Relaxed structures from a DFT study of interstitial O near the interface of Hf0.5Zr0.5O2/SiO2 on Si(001)

They can include metastable forms and reference structures, such as a clean host or a free molecule. Learned potentials proposed many of the starting structures, and made any amorphous part.

A periodic cell (H4Hf17O131Si122Zr16), relaxed in r2SCAN:
290
Lattice="10.8885 0 0 0 10.8885 0 1.0861 -0.355 38.0228" pbc="T T T"
O 2.903 2.733 0.151
O 8.361 8.132 0.201
Si 4.073 3.868 0.289
Si 9.511 9.282 0.259
Si 1.646 1.73 0.433
Si 2.042 7.037 0.388
Si 4.138 9.381 0.42
Si 7.262 6.974 0.506
Si 7.559 1.819 0.6
Si 9.235 3.589 0.623
Si 0.283 8.152 1.545
Si 2.875 0.051 1.625
Si 8.531 0.027 1.722
Si 5.714 2.799 1.666
Si 3.071 5.464 1.737
Si 5.676 8.194 1.74
Si 8.361 5.394 1.817
Si 0.152 2.766 1.865
Si 4.314 1.387 2.985
Si 9.829 6.807 3.012
Si 1.57 9.535 3.006
Si 7.073 9.579 3.047
Si 1.601 4.162 3.085
Si 4.384 6.812 3.137
Si 9.826 1.302 3.205
Si 6.967 4.118 3.172
Si 5.669 0.033 4.39
Si 2.966 2.742 4.388
Si 8.386 2.713 4.45
Si 2.95 8.195 4.395
Si 8.438 8.175 4.378
Si 0.253 5.497 4.453
Si 5.682 5.477 4.547
Si 0.295 10.84 4.503
Si 1.64 1.378 5.8
Si 7.015 1.37 5.792
Si 4.284 4.089 5.812
Si 9.766 4.1 5.786
Si 7.091 6.847 5.817
Si 1.604 6.853 5.795
Si 9.767 9.507 5.806
Si 4.319 9.552 5.772
Si 8.392 0.004 7.126
Si 0.244 2.734 7.143
Si 5.666 2.736 7.148
Si 2.941 5.477 7.148
Si 5.691 8.199 7.15
Si 2.982 0.024 7.171
Si 8.422 5.457 7.175
Si 0.235 8.165 7.174
Si 4.34 1.389 8.536
Si 9.743 1.369 8.49
Si 1.588 4.123 8.505
Si 7.024 4.091 8.509
Si 4.321 6.817 8.506
Si 9.77 6.816 8.55
Si 1.595 9.537 8.511
Si 7.054 9.556 8.517
Si 11.079 -0.015 9.845
Si 5.717 0.034 9.881
Si 8.369 2.714 9.865
Si 2.977 2.791 9.851
Si 11.12 5.449 9.898
Si 5.671 5.452 9.876
Si 2.972 8.187 9.87
Si 8.39 8.184 9.892
Si 1.58 1.389 11.091
Si 9.7 4.093 11.211
Si 1.603 6.828 11.232
Si 7.009 6.824 11.239
Si 4.372 9.547 11.209
Si 7.046 1.368 11.302
Si 4.337 4.112 11.289
Si 9.725 9.544 11.284
Si 2.985 0.094 12.419
Si 11.072 2.662 12.449
Si 2.979 5.521 12.62
Si 8.355 5.468 12.595
Si 5.693 8.192 12.643
Si 11.125 8.178 12.597
Si 8.344 -0.031 12.713
Si 5.694 2.735 12.677
Si 1.537 4.05 13.726
Si 1.681 9.616 13.761
Si 9.793 1.336 13.949
Si 4.293 1.32 13.953
Si 9.744 6.823 13.956
Si 7.024 4.13 14.051
Si 4.263 6.932 14.057
Si 7.008 9.492 14.17
Si 2.63 2.524 15.079
Si 10.948 5.189 15.096
Si 0.566 0.191 15.178
Si 8.734 2.976 15.218
Si 3.285 8.78 15.243
Si 5.852 5.779 15.325
Si 5.103 10.407 15.265
Si 8.242 7.858 15.475
O 1.578 1.394 15.627
O 9.857 4.087 15.706
O 7.065 6.772 15.787
H 0.856 5.817 16.173
O 3.05 3.35 16.414
O 8.171 2.204 16.546
O 11.197 10.249 16.573
H 5.383 -0.05 16.665
O 5.087 5.433 16.723
O 2.487 8.65 16.704
O 8.904 8.133 16.961
Si 1.279 9.364 17.549
O 6.459 3.591 17.893
Si 7.835 2.748 18.035
Si 2.569 3.404 17.959
O 10.005 5.937 17.977
O 1.044 3.999 18.071
Si 5.285 4.678 18.129
Si 9.77 7.528 18.204
O 11.216 8.255 18.243
O 9.201 3.502 18.528
O 2.647 1.919 18.567
O 3.801 4.232 18.644
Si 10.481 4.525 18.64
O 1.959 10.273 18.701
O 7.405 1.553 19.008
O 5.902 5.614 19.298
Si 2.037 0.781 19.522
O 8.982 7.76 19.631
O 11.415 1.284 19.874
O 6.604 10.118 20
O 10.72 4.795 20.208
Si 7.485 0.58 20.285
O 9.083 0.277 20.447
Si 6.336 5.237 20.814
O 2.903 0.618 20.871
Si 10.353 1.052 21.048
O 7.789 4.599 21.081
Si 9.164 8.03 21.227
Hf 5.949 8.84 21.334
O 5.253 4.187 21.448
O 6.311 6.704 21.524
O 10.341 8.998 21.568
O 7.042 1.237 21.684
O 3.227 5.789 21.703
Zr 9.696 4.502 21.815
O 9.99 2.437 21.884
O 4.1 8.266 21.923
O 7.82 8.612 22.042
O 9.306 6.631 22.092
O 2.825 3.174 22.179
Si 3.865 4.394 22.218
O 1.505 7.702 22.191
O 11.027 0.324 22.332
Si 2.978 7.211 22.417
O 5.371 10.292 22.62
Hf 3.105 1.066 22.781
O 11.272 4.826 23.149
Zr 11.533 9.262 23.14
O 2.548 10.002 23.304
Zr 7.541 6.647 23.353
Hf 6.549 0.867 23.578
O 4.845 1.936 23.608
O 1.568 1.846 23.759
O 3.817 4.617 23.878
O 8.82 4.883 23.946
O 6.416 5.015 23.859
Hf 10.403 1.581 23.951
O 8.377 1.993 24.028
O 3.296 7.232 24.094
O 5.835 7.621 24.104
Hf 1.823 3.859 24.187
Zr 4.384 9.229 24.191
O 10.601 -0.227 24.733
O 11.423 7.861 24.715
Zr 10.396 6.034 24.761
O 8.69 7.469 24.808
O 6.202 10.159 24.937
Hf 4.998 5.939 25.038
Zr 7.47 3.629 25.064
O 3.67 0.312 25.158
O 10.963 3.124 25.264
O 1.363 5.503 25.484
O 6.535 1.692 25.574
Zr 4.484 2.194 25.778
O 2.663 3.053 25.929
O 5.529 4.028 26.011
Hf 2.094 7.353 26.057
O 3.679 8.775 26.126
O 6.674 6.245 26.355
O 8.588 9.776 26.527
O 9.739 5.975 26.642
O 3.719 6.068 26.568
Hf 8.257 7.581 26.803
Hf 10.498 10.463 26.799
Zr 6.785 10.602 26.823
O 1.448 0.816 26.899
O 1.228 9.143 26.923
O 9.904 1.51 27.018
O 7.953 3.743 26.97
Zr 2.978 10.466 27.044
Hf 0.893 2.748 27.154
O 4.657 0.914 27.427
O 6.565 8.732 27.622
Zr 6.438 4.899 27.961
O 1.796 6.891 28.088
O 9.877 7.934 28.062
O 7.249 1.107 28.241
O 10.358 3.886 28.249
Hf 8.839 2.477 28.409
O 2.204 3.804 28.362
Zr 3.267 5.55 28.543
O 4.842 3.619 28.587
O 7.949 6.178 28.612
Hf 9.887 5.826 28.794
O 10.584 10.442 28.82
O 5.162 6.397 28.927
Zr 11.546 8.53 29.077
O 2.605 9.695 29.058
Zr 5.567 1.846 29.274
O 0.961 1.858 29.483
O 7.294 3.472 29.46
Hf 5.893 8.257 29.493
O 5.345 10.307 29.582
O 3.742 1.392 30.052
Hf 2.424 2.949 30.206
O 10.925 6.873 30.155
O 9.198 1.829 30.314
O 2.862 5.147 30.453
O 7.495 8.17 30.527
Zr 10.829 0.514 30.689
Hf 3.615 10.165 30.658
O 9.62 4.58 30.811
O 11.011 9.37 30.926
O 4.695 8.438 31.134
O 5.887 2.46 31.323
O 2.156 8.19 31.301
Zr 7.96 3.227 31.466
O 2.018 0.494 31.728
O 1.147 3.566 31.738
Si 10.689 4.436 32.006
O 3.59 3.364 32.085
O 7.159 4.966 32.13
Si 7.809 8.388 32.088
Hf 11.114 7.83 32.215
O 2.667 7.284 32.325
O 7.679 9.96 32.407
O 9.997 0.396 32.545
Zr 2.652 5.126 32.526
O 9.16 7.656 32.453
Si 4.888 2.566 32.604
O 11.407 5.77 32.589
O 7.783 1.742 32.775
O 4.288 1.13 33.032
O 6.594 7.615 32.977
O 3.477 9.773 33.006
Si 8.489 0.326 33.083
Si 2.835 0.365 33.14
O 4.852 5.923 33.085
O 9.858 3.609 33.167
Si 6.496 5.907 33.218
Hf 4.414 7.998 33.187
O 5.469 3.328 33.93
O 11.248 8.716 33.993
O 1.986 0.74 34.429
O 2.493 5.242 34.486
O 7.315 5.775 34.613
O 8.262 0.086 34.687
Si 10.066 3.434 34.818
O 3.57 7.57 34.936
O 11.577 2.863 35.172
O 8.846 2.534 35.351
O 3.523 2.554 35.426
O 9.767 4.914 35.394
O 9.35 7.46 35.362
Si 10.833 8.163 35.445
Si 2.012 1.927 35.539
Si 5.145 2.827 35.468
Si 2.531 6.462 35.545
O 6.239 1.615 35.642
Si 8.602 6.042 35.585
Si 7.848 1.287 35.682
O 1.045 7.04 35.822
O 5.461 3.847 36.706
O 10.864 9.25 36.685
O 1.925 1.249 37.01
O 2.921 5.869 37.009
O 7.954 5.979 37.073
O 8.197 0.826 37.178
H 5.864 9.596 37.225
H 10.804 3.648 37.314
O 4.138 7.891 37.968

A periodic cell (H4Hf17O131Si122Zr16, charge -2), relaxed in HSE06:
290
Lattice="10.8885 0 0 0 10.8885 0 1.0861 -0.355 38.0228" pbc="T T T"
O 3.05 8.23 0.021
O 2.904 2.713 0.259
Si 4.091 3.828 0.322
O 8.346 8.087 0.277
Si 9.493 9.234 0.253
Si 2.025 7.021 0.4
Si 1.649 1.705 0.475
Si 7.212 6.956 0.525
Si 4.133 9.363 0.468
Si 7.547 1.747 0.551
Si 9.206 3.541 0.66
Si 0.267 8.125 1.562
Si 2.864 0.025 1.67
Si 8.522 -0.014 1.721
Si 5.723 2.738 1.672
Si 3.062 5.438 1.742
Si 8.321 5.357 1.826
Si 5.662 8.175 1.793
Si 0.133 2.73 1.897
Si 4.312 1.356 3.011
Si 9.806 6.772 3.015
Si 1.548 9.502 3.031
Si 1.593 4.138 3.096
Si 7.07 9.557 3.074
Si 9.804 1.261 3.22
Si 6.952 4.07 3.186
Si 4.362 6.779 3.162
Si 5.662 0.004 4.415
Si 2.957 2.717 4.402
Si 8.43 8.142 4.393
Si 2.932 8.164 4.417
Si 8.375 2.679 4.466
Si 0.238 5.468 4.46
Si 0.276 10.807 4.524
Si 5.665 5.436 4.559
Si 1.628 1.35 5.81
Si 7.005 1.343 5.814
Si 4.271 4.059 5.834
Si 9.758 4.068 5.796
Si 1.585 6.822 5.81
Si 7.079 6.811 5.825
Si 4.308 9.521 5.788
Si 9.754 9.472 5.826
Si 8.382 -0.026 7.143
Si 2.972 -0.003 7.182
Si 0.235 2.705 7.155
Si 5.656 2.709 7.167
Si 2.926 5.45 7.163
Si 8.414 5.426 7.184
Si 0.224 8.135 7.193
Si 5.681 8.166 7.16
Si 9.735 1.341 8.502
Si 1.577 4.092 8.519
Si 7.02 4.063 8.523
Si 4.309 6.79 8.517
Si 1.587 9.51 8.522
Si 7.042 9.526 8.53
Si 4.328 1.361 8.55
Si 9.76 6.783 8.564
Si 5.705 0.007 9.892
Si 11.074 -0.04 9.855
Si 8.366 2.688 9.88
Si 2.967 2.764 9.867
Si 5.663 5.425 9.882
Si 11.11 5.416 9.913
Si 2.964 8.163 9.881
Si 8.382 8.155 9.9
Si 1.57 1.362 11.107
Si 9.699 4.061 11.233
Si 1.596 6.8 11.239
Si 7.001 6.796 11.242
Si 4.36 9.525 11.222
Si 7.037 1.343 11.312
Si 4.331 4.089 11.297
Si 9.72 9.518 11.289
Si 2.973 0.069 12.438
Si 11.072 2.631 12.479
Si 8.345 5.442 12.601
Si 2.981 5.504 12.626
Si 11.116 8.147 12.6
Si 5.689 8.168 12.64
Si 8.338 -0.059 12.714
Si 5.689 2.717 12.686
Si 1.55 4.033 13.739
Si 1.671 9.579 13.771
Si 4.286 1.305 13.961
Si 9.778 1.297 13.967
Si 9.728 6.8 13.957
Si 7.017 4.114 14.062
Si 4.269 6.919 14.061
Si 7.007 9.458 14.161
Si 2.627 2.505 15.11
Si 10.946 5.172 15.089
Si 0.555 0.146 15.193
Si 8.723 2.95 15.229
Si 3.294 8.769 15.246
Si 5.111 10.387 15.248
Si 5.845 5.765 15.345
Si 8.239 7.842 15.491
O 1.556 1.37 15.552
O 9.858 4.06 15.653
O 7.059 6.759 15.801
H 0.862 5.8 16.154
O 2.996 3.237 16.495
H 5.402 -0.081 16.646
O 8.164 2.203 16.558
O 11.262 10.262 16.616
O 5.033 5.409 16.703
O 2.534 8.666 16.713
O 8.928 8.174 16.935
Si 1.349 9.383 17.603
O 6.421 3.594 17.829
O 10.003 5.982 17.877
Si 7.809 2.78 18.044
Si 2.491 3.365 18.04
O 0.996 4.033 18.073
Si 5.238 4.656 18.124
Si 9.802 7.56 18.192
O 11.263 8.258 18.219
O 9.152 3.591 18.478
O 3.765 4.193 18.641
Si 10.44 4.601 18.643
O 2.459 1.932 18.738
O 2.068 10.259 18.743
O 7.373 1.605 19.02
O 5.856 5.606 19.261
O 9.041 7.797 19.607
Si 2.043 0.702 19.712
O 6.479 10.181 19.959
O 11.409 0.919 20.164
O 10.655 4.968 20.17
Si 7.418 0.596 20.285
O 8.982 0.19 20.406
Si 6.255 5.305 20.811
O 2.987 0.623 20.997
O 7.717 4.732 21.107
Si 10.16 0.996 21.174
Si 9.217 8.093 21.213
Hf 5.899 8.903 21.332
O 9.795 2.542 21.445
O 5.168 4.256 21.428
O 6.21 6.79 21.454
O 10.379 9.088 21.534
O 7.023 1.26 21.684
O 3.152 5.825 21.705
Zr 9.649 4.459 21.775
O 4.039 8.325 21.868
O 7.817 8.631 21.942
O 9.366 6.706 22.094
O 1.456 7.766 22.225
O 2.791 3.203 22.279
Si 3.813 4.45 22.264
Si 2.928 7.268 22.395
O 5.35 10.348 22.622
O 10.501 0.421 22.658
Hf 3.138 1.142 22.953
O 11.201 4.707 23.11
Zr 11.49 9.366 23.187
Zr 7.536 6.701 23.251
O 2.495 10.053 23.339
Hf 6.523 0.922 23.592
O 4.91 2.056 23.575
O 1.434 1.812 23.784
O 8.792 4.923 23.84
O 6.402 5.123 23.79
O 3.783 4.703 23.895
O 5.825 7.69 24.025
O 8.459 2.04 24.051
O 3.298 7.288 24.052
Hf 1.786 3.832 24.222
Zr 4.379 9.262 24.151
Hf 10.393 1.463 24.524
Zr 10.4 6.104 24.564
O 8.638 7.482 24.725
O 11.409 7.913 24.671
O 6.166 10.208 24.928
Zr 7.481 3.69 24.957
Hf 4.999 6.018 25.011
O 10.724 10.439 24.961
O 3.687 0.491 25.082
O 1.367 5.572 25.271
O 11.045 3.179 25.455
O 6.547 1.763 25.551
O 2.738 3.076 25.946
O 5.602 4.154 25.894
Hf 2.076 7.35 25.964
O 3.66 8.847 26.007
Zr 4.623 2.336 26.054
O 6.664 6.297 26.339
O 9.794 6.036 26.442
O 8.478 9.703 26.503
O 3.697 6.161 26.57
O 8.028 3.727 26.843
Hf 8.255 7.576 26.764
Zr 6.674 10.547 26.842
O 1.383 0.839 26.85
O 9.813 1.319 26.863
Zr 2.952 10.554 26.895
O 1.356 9.098 26.974
Hf 10.399 10.162 26.968
Hf 1.083 2.783 27.297
O 4.757 0.706 27.392
O 6.401 8.728 27.651
O 1.363 6.584 27.834
O 10.001 8.114 27.84
Zr 6.549 4.868 27.863
O 5.143 3.176 28.073
O 7.345 1.012 28.217
O 10.416 3.918 28.197
Hf 8.892 2.444 28.284
O 2.397 3.884 28.411
O 8.192 6.12 28.426
Hf 10.203 5.971 28.486
Zr 3.24 5.848 28.608
O 5.299 6.156 28.915
O 2.586 10.269 28.933
Zr 1.178 8.511 29.029
O 10.706 10.308 28.991
O 3.247 7.826 29.059
Zr 5.689 1.684 29.295
O 1.027 1.97 29.403
O 7.355 3.42 29.401
Hf 5.473 8.226 29.415
O 5.308 10.445 29.655
O 3.812 1.585 30.071
O 11.089 7.052 30.102
O 9.341 1.834 30.183
Hf 2.462 3.071 30.287
O 7.141 8.137 30.41
O 2.932 5.167 30.478
Zr 10.977 0.549 30.587
Hf 3.511 10.427 30.621
O 9.619 4.553 30.96
O 1.2 9.369 30.968
O 4.522 8.675 31.208
O 5.936 2.474 31.344
Zr 7.993 3.3 31.366
O 2.012 0.912 31.73
O 1.179 3.712 31.8
Si 7.697 8.45 31.88
O 3.642 3.478 32.143
Si 10.688 4.492 32.134
Hf 11.191 7.908 32.11
O 9.209 7.976 32.058
O 7.105 4.949 32.166
O 9.986 0.084 32.294
O 7.529 10.024 32.263
O 2.466 7.274 32.398
O 8.017 1.781 32.644
Si 4.915 2.627 32.596
Zr 2.616 5.259 32.556
O 11.308 5.882 32.663
Si 8.506 0.272 32.907
O 6.657 7.641 32.909
O 4.286 1.192 33.047
O 3.189 9.903 32.979
Si 2.776 0.55 33.133
O 4.809 6.046 33.08
Hf 4.093 8.06 33.108
Si 6.457 6 33.176
O 9.998 3.635 33.343
O 5.507 3.322 33.965
O 11.161 8.677 33.983
O 1.926 0.913 34.43
O 8.318 0.096 34.547
O 2.487 5.233 34.536
O 7.241 5.809 34.613
Si 10.103 3.473 34.956
O 3.458 7.659 35.011
O 8.933 2.476 35.431
O 11.618 2.971 35.4
O 9.274 7.448 35.372
Si 10.773 8.117 35.418
O 3.586 2.537 35.528
Si 5.207 2.794 35.475
Si 2.481 6.486 35.546
Si 7.917 1.229 35.617
O 6.31 1.587 35.628
Si 2.043 1.998 35.614
O 9.651 4.902 35.562
Si 8.495 6.053 35.604
O 11.852 6.993 35.845
O 10.811 9.196 36.692
O 5.519 3.772 36.761
O 2.873 5.892 37.029
O 8.225 0.728 37.133
O 1.966 1.226 37.052
O 7.83 6.043 37.1
H 5.866 9.585 37.285
H 10.816 3.652 37.393

A periodic cell (H4Hf17O131Si122Zr16, charge -1, net moment 1 μB), relaxed in HSE06:
290
Lattice="10.8885 0 0 0 10.8885 0 1.0861 -0.355 38.0228" pbc="T T T"
O 3.053 8.228 0.032
Si 9.495 9.234 0.237
O 2.904 2.72 0.287
Si 4.092 3.831 0.306
O 8.35 8.09 0.305
Si 2.029 7.017 0.381
Si 1.649 1.705 0.466
Si 7.554 1.749 0.532
Si 7.216 6.954 0.515
Si 4.139 9.364 0.453
Si 9.213 3.545 0.646
Si 0.272 8.124 1.571
Si 2.871 0.025 1.67
Si 8.523 -0.011 1.726
Si 5.729 2.738 1.676
Si 3.063 5.438 1.75
Si 8.328 5.354 1.827
Si 5.664 8.177 1.792
Si 0.131 2.731 1.9
Si 4.316 1.357 3.005
Si 9.809 6.771 3.01
Si 1.553 9.505 3.027
Si 1.595 4.135 3.091
Si 7.073 9.556 3.068
Si 9.805 1.263 3.219
Si 6.955 4.071 3.185
Si 4.364 6.783 3.157
Si 5.667 0.006 4.419
Si 2.961 2.715 4.409
Si 8.432 8.141 4.399
Si 2.934 8.167 4.425
Si 8.377 2.681 4.475
Si 0.239 5.466 4.465
Si 0.278 10.807 4.527
Si 5.665 5.436 4.562
Si 1.629 1.349 5.81
Si 7.008 1.342 5.816
Si 4.273 4.059 5.834
Si 9.76 4.069 5.8
Si 1.588 6.821 5.81
Si 7.079 6.81 5.825
Si 4.312 9.524 5.788
Si 9.757 9.471 5.827
Si 2.973 -0.003 7.189
Si 8.385 -0.027 7.151
Si 0.237 2.704 7.163
Si 5.658 2.709 7.175
Si 2.928 5.448 7.17
Si 8.414 5.426 7.191
Si 0.226 8.134 7.199
Si 5.683 8.166 7.167
Si 9.736 1.341 8.506
Si 1.579 4.091 8.524
Si 7.021 4.062 8.527
Si 4.312 6.791 8.52
Si 1.589 9.51 8.525
Si 7.043 9.525 8.533
Si 4.328 1.362 8.553
Si 9.761 6.783 8.566
Si 5.707 0.007 9.9
Si 11.075 -0.041 9.864
Si 8.367 2.687 9.89
Si 2.968 2.763 9.877
Si 5.665 5.425 9.891
Si 11.111 5.416 9.92
Si 2.965 8.163 9.889
Si 8.383 8.154 9.91
Si 1.572 1.36 11.113
Si 9.7 4.062 11.237
Si 1.597 6.8 11.242
Si 7.002 6.795 11.249
Si 4.362 9.524 11.225
Si 7.037 1.342 11.318
Si 4.333 4.088 11.303
Si 9.72 9.517 11.294
Si 2.975 0.068 12.45
Si 11.073 2.631 12.49
Si 8.346 5.44 12.614
Si 2.981 5.504 12.633
Si 11.116 8.144 12.609
Si 8.338 -0.06 12.723
Si 5.69 2.716 12.697
Si 5.691 8.169 12.651
Si 1.549 4.037 13.742
Si 1.673 9.574 13.774
Si 4.288 1.304 13.969
Si 9.779 1.294 13.97
Si 9.73 6.799 13.964
Si 7.018 4.112 14.07
Si 4.267 6.92 14.064
Si 7.007 9.459 14.169
Si 2.626 2.51 15.119
Si 10.95 5.173 15.105
Si 0.556 0.141 15.204
Si 8.723 2.944 15.244
Si 3.294 8.768 15.259
Si 5.113 10.39 15.262
Si 5.842 5.764 15.358
O 1.554 1.369 15.54
Si 8.241 7.842 15.503
O 9.862 4.055 15.647
O 7.059 6.758 15.794
H 0.871 5.801 16.165
O 2.989 3.244 16.497
O 8.164 2.194 16.563
O 11.266 10.256 16.62
H 5.41 -0.077 16.658
O 5.021 5.417 16.706
O 2.531 8.658 16.715
O 8.931 8.176 16.938
Si 1.349 9.377 17.618
O 6.425 3.607 17.802
O 10 5.98 17.866
Si 2.486 3.366 18.049
Si 7.804 2.783 18.051
O 0.993 4.037 18.072
Si 5.238 4.657 18.13
Si 9.8 7.555 18.202
O 11.262 8.252 18.221
O 9.152 3.591 18.469
O 3.766 4.189 18.641
Si 10.436 4.603 18.648
O 2.453 1.927 18.728
O 2.076 10.257 18.742
O 7.35 1.617 19.024
O 5.858 5.607 19.26
O 9.034 7.793 19.608
Si 2.045 0.702 19.716
O 6.476 10.182 19.953
O 11.409 0.911 20.158
O 10.649 4.979 20.169
Si 7.413 0.596 20.285
O 8.98 0.199 20.386
Si 6.257 5.305 20.814
O 2.994 0.627 20.994
O 7.717 4.723 21.093
Si 10.157 0.997 21.167
Si 9.213 8.096 21.216
Hf 5.896 8.907 21.333
O 9.799 2.546 21.429
O 5.166 4.259 21.425
O 6.216 6.792 21.451
O 10.377 9.092 21.523
O 7.026 1.256 21.686
O 3.149 5.826 21.701
Zr 9.643 4.459 21.779
O 4.037 8.324 21.86
O 7.815 8.638 21.943
O 9.36 6.708 22.093
O 1.453 7.77 22.217
O 2.791 3.203 22.275
Si 3.811 4.452 22.262
Si 2.925 7.269 22.389
O 5.344 10.352 22.62
O 10.492 0.424 22.651
Hf 3.138 1.144 22.955
O 11.199 4.708 23.107
Zr 11.487 9.368 23.18
Zr 7.533 6.709 23.257
O 2.491 10.055 23.332
Hf 6.522 0.923 23.595
O 4.911 2.061 23.579
O 1.431 1.813 23.778
O 8.789 4.926 23.835
O 6.4 5.126 23.785
O 3.78 4.705 23.893
O 8.457 2.046 24.045
O 3.294 7.291 24.047
O 5.821 7.693 24.022
Zr 4.374 9.264 24.148
Hf 1.784 3.833 24.219
Hf 10.39 1.464 24.52
Zr 10.399 6.106 24.562
O 8.638 7.486 24.726
O 11.407 7.913 24.662
O 6.161 10.208 24.926
Zr 7.478 3.693 24.953
Hf 4.995 6.019 25.008
O 10.719 10.439 24.954
O 3.681 0.493 25.073
O 1.365 5.573 25.268
O 11.042 3.182 25.451
O 6.549 1.762 25.552
O 2.735 3.077 25.942
O 5.599 4.155 25.89
Zr 4.622 2.337 26.045
Hf 2.073 7.354 25.956
O 3.657 8.85 26.003
O 6.663 6.294 26.333
O 9.792 6.034 26.439
O 8.473 9.704 26.498
O 3.695 6.166 26.567
O 1.374 0.843 26.843
O 8.025 3.727 26.841
Hf 8.25 7.579 26.764
Zr 6.669 10.544 26.84
O 9.805 1.319 26.855
Zr 2.945 10.558 26.886
O 1.351 9.101 26.964
Hf 10.394 10.165 26.96
Hf 1.08 2.787 27.29
O 4.751 0.708 27.386
O 6.405 8.72 27.647
O 1.362 6.59 27.831
O 9.999 8.115 27.835
Zr 6.545 4.868 27.859
O 5.137 3.175 28.07
O 7.34 1.008 28.217
O 10.412 3.917 28.195
Hf 8.886 2.442 28.275
O 2.395 3.888 28.409
O 8.19 6.119 28.424
Hf 10.199 5.97 28.476
Zr 3.237 5.854 28.602
O 5.294 6.155 28.911
O 2.569 10.276 28.921
Zr 1.173 8.513 29.017
O 10.7 10.307 28.987
O 3.247 7.834 29.061
Zr 5.68 1.679 29.285
O 1.026 1.972 29.402
O 7.35 3.418 29.397
Hf 5.473 8.227 29.41
O 5.293 10.431 29.639
O 3.807 1.577 30.074
O 11.085 7.053 30.099
O 9.335 1.833 30.18
Hf 2.463 3.071 30.279
O 7.141 8.138 30.409
O 2.927 5.171 30.477
Zr 10.973 0.552 30.578
Hf 3.496 10.415 30.607
O 9.617 4.544 30.97
O 1.213 9.364 30.961
O 4.523 8.673 31.212
O 5.939 2.457 31.342
Zr 7.992 3.291 31.355
O 2.012 0.902 31.732
O 1.184 3.708 31.8
Si 7.697 8.45 31.878
O 3.649 3.479 32.135
Si 10.693 4.486 32.135
Hf 11.192 7.902 32.091
O 9.21 7.978 32.062
O 7.103 4.94 32.165
O 9.989 0.081 32.291
O 7.528 10.024 32.266
O 2.467 7.273 32.404
Zr 2.621 5.259 32.544
Si 4.915 2.622 32.588
O 8.023 1.783 32.655
O 11.31 5.879 32.66
Si 8.51 0.271 32.901
O 6.659 7.636 32.909
O 3.193 9.899 32.997
Si 2.777 0.545 33.131
O 4.283 1.197 33.064
O 4.809 6.043 33.083
Hf 4.098 8.061 33.101
Si 6.457 5.996 33.168
O 10.012 3.632 33.354
O 5.508 3.32 33.96
O 11.168 8.67 33.979
O 1.926 0.915 34.43
O 8.326 0.093 34.547
O 2.481 5.223 34.535
O 7.244 5.804 34.611
Si 10.109 3.472 34.959
O 3.466 7.653 35.022
O 11.621 2.971 35.42
O 9.278 7.445 35.384
Si 10.78 8.109 35.405
O 3.591 2.533 35.547
O 8.942 2.475 35.451
Si 5.209 2.79 35.462
Si 2.482 6.48 35.532
Si 7.922 1.229 35.606
O 6.316 1.589 35.636
Si 2.046 1.998 35.608
O 9.653 4.898 35.576
Si 8.498 6.048 35.593
O 11.858 6.994 35.861
O 10.811 9.195 36.687
O 5.521 3.77 36.757
O 2.875 5.881 37.027
O 8.222 0.72 37.131
O 1.968 1.224 37.054
O 7.831 6.044 37.099
H 5.868 9.583 37.269
H 10.84 3.672 37.394
